Computed values

## underdense amorphous InGaZnO4 of density 4.75 g/cm³, Ga atom (bonded to 4 O; 2.76 Å from the defect) at an O vacancy holding two H (charge +2; as one H on metal and a hydroxyl; the missing O was bonded to 1 Ga and 2 Zn; nearest metals Ga at 1.8 Å, Zn at 2.5 Å, Zn at 2.8 Å, In at 3.1 Å and Ga at 3.7 Å)
r²SCAN results
remark: such values missed their lab check; a learned potential made the glass
NQCC C_Q for Ga-71: 14.6 MHz
η (EFG): 0.74

## amorphous Ga2O3, Ga atom (bonded to 5 O; 3.55 Å from the defect) at interstitial H (charge -1; as H on metal; nearest metals Ga at 1.5 Å, Ga at 2.3 Å, Ga at 3.0 Å, Ga at 3.4 Å and Ga at 3.5 Å)
r²SCAN results
remark: such values missed their lab check; a learned potential made the glass; usually not the lowest form at this charge; includes a lasting rearrangement of the glass
NQCC C_Q for Ga-71: 20.2 MHz
η (EFG): 0.10

## amorphous GaZnO_x (Ga/Zn = 5/1), Ga atom (bonded to 5 O; 2.91 Å from the defect) at interstitial H (charge -1; as H on metal; nearest metals Ga at 1.6 Å, Ga at 2.4 Å, Ga at 2.9 Å, Ga at 3.0 Å and Zn at 3.1 Å)
LAK on r2SCAN geometries results
remark: such values missed their lab check; a learned potential made the glass; usually not the lowest form at this charge; the sign means little, as η is near 1
NQCC C_Q for Ga-71: 11.0 MHz

## amorphous In-Ga-Zn-O (In:Ga:Zn = 1:3:2), Ga atom (bonded to 4 O at 1.83 to 1.91 Å), non-defective cell, melt-quench realization 5
r²SCAN results
remark: such values missed their lab check; a learned potential made the glass; the sign means little, as η is near 1
NQCC C_Q for Ga-71: -11.2 MHz
η (EFG): 0.99